Crystal & Space group & Case & Functional & Remark & Result & expt. \\
\hline
BaGa2Se4 & Cccm & - & r2SCAN with spin-orbit coupling & - & Rashba contribution to the spin texture at the conduction band edge (r2SCAN) 0.00 %; valley splitting energy at the top of the valence band with the r2SCAN meta-GGA 0.000 meV & - \\
In7GaSb24S48 & #8 & - & HSE06+D3 & - & net magnetic moment μ 0.0 μB per atom & - \\
half-Heusler LuPdBi & #216 & - & r2SCAN+rVV10 & - & net magnetic moment μ 0.0 μB per atom & - \\
Cu16Cd8TiSn7Te32 & #121 & - & DFT-r2SCAN & - & cell volume per atom 30 Å³ per atom & - \\
YNiSi3 (131) & #65 & - & DFT-r2SCAN & on (131), with the saddle 0.29 eV below the gas & r2SCAN H2(g) dissociative chemisorption barrier 0 eV & - \\
α′-gallium sesquisulfide & #9 & - & r2SCANh & - & calculated band gap 3.0 eV & optical gap 3.44 eV (α, monoclinic) \\
ScTa5C5 & Cm & - & DFT-r2SCAN & - & compression modulus 259 GPa & - \\
Ba2CdB6O12 & #148 & - & DFT-r2SCAN & - & density 4.18 g/cm3; energy relative to competing phases -7 meV/atom; cohesive energy per atom 6.34 eV per atom & - \\
LiMgSbO4 (110) & #74 & - & DFT-r2SCAN & may be polar & E_surf 1.3 J/m2 & - \\
Sc4Nb4(TeO4)(PO4)8(SO4)3 & P1 & - & r2SCANh & - & heat of formation -2.5 eV per atom & - \\
MgHg4Te5 & #156 & - & r2SCAN+rVV10 & - & net magnetic moment μ 0.0 μB per atom & - \\
Bi4As2Se3 & #164 & - & DFT-HSE06 & - & calculated band gap 0.5 eV & - \\
Th2MgGe2 (110) & #127 & - & DFT-r2SCAN & - & E_surf 1.2 J/m2 & - \\
Ca8Y7Bi8GaSe32 & #8 & - & DFT-r2SCAN & - & heat of formation -1.5 eV per atom & - \\
Li2MgIn & #225 & - & DFT-r2SCAN & - & cell volume per atom 19 Å³ per atom & - \\
PrMnSi (001) & #129 & - & DFT-r2SCAN & - & work function Φ 2.5 eV & - \\
chalcopyrite-type LiPN2 & - & - & HSE06+D3 & - & net magnetic moment μ 0.0 μB per atom & - \\
Sr4Zr3TiO12 & P-1 & - & r2SCAN for the defects, against the other code's G0W0 band edges & - & p-type pinning energy E_pin(p) − E_VBM(G₀W₀) 1.63 eV; n-type dopability limit EC − EF (EC from one-shot GW) -0.43 eV & - \\
Sc2HfN3 & #71 & neutral vacancy on the N sublattice & DFT-r2SCAN & - & ΔM_tot per vacancy 0.00 Bohr magnetons & - \\
A15 trimolybdenum silicide (321) & - & - & DFT-r2SCAN & - & E_surf 2.9 J/m2 & - \\
NaTa3N5 & #63 & - & r2SCAN, for its lowest face & - & surface energy 1.04 J/m2; work function 2.04 eV & - \\
Ca3SeO6 & #148 & - & DFT-r2SCAN & - & density 4.03 g/cm3; energy relative to competing phases 28 meV/atom; cohesive energy per atom 4.93 eV per atom & - \\
Th5Pb4 (10-10) & #193 & - & DFT-r2SCAN & - & E_surf 1.0 J/m2 & - \\
L13 Pt3Cu & - & Ni interstitial & DFT-r2SCAN & - & single-atom nickel binding energy in the host -2.59 eV; partial atomic volume of a single added Ni atom 13.0 Å³; change in the cell's net magnetic moment due to a single nickel interstitial 1.83 Bohr magnetons & - \\
PtB26N27 & #1 & - & r2SCAN+rVV10 & - & maximum local magnetic moment 0.24 Bohr magnetons; net magnetization 0.00 T; lowest energy among non-FM spin configurations, referenced to FM -7 meV per magnetic atom & - \\
zircon-type neodymium chromate(V) & - & - & DFT-r2SCAN & - & heat of formation -2.8 eV per atom & - \\
LiMgAlF6 & #150 & - & DFT-HSE06 & - & calculated band gap 10.4 eV & - \\
V6PtGe & #200 & - & OFR2 & - & heat of formation -0.4 eV per atom & - \\
Ti2Ni3Be & P63/mmc & - & DFT-r2SCAN & - & current spin polarisation (positive for majority spin) -31 %; minimum directional plasma frequency 3.21 eV; free-carrier plasma frequency along the direction where it is highest 4.28 eV; ρλ product 10.7 10⁻¹⁶ Ω m²; minimum ρλ over the transport axes 8.0 10⁻¹⁶ Ω m²; (ρλ)_max (worst axis) 12.8 10⁻¹⁶ Ω m² & - \\
Zn3N2 (trizinc dinitride) & #206 & Al interstitial & DFT-r2SCAN & with one Zn atom pushed out of its site & partial atomic volume of a single added Al atom 20.7 Å³ & - \\
GeI2Cl & #12 & - & r2SCAN+rVV10 & - & net magnetic moment μ 0.0 μB per atom & - \\
Li2InAlS4 & I-4 & - & r2SCAN+rVV10 & - & lowest antisite pair formation energy 0.11 eV & - \\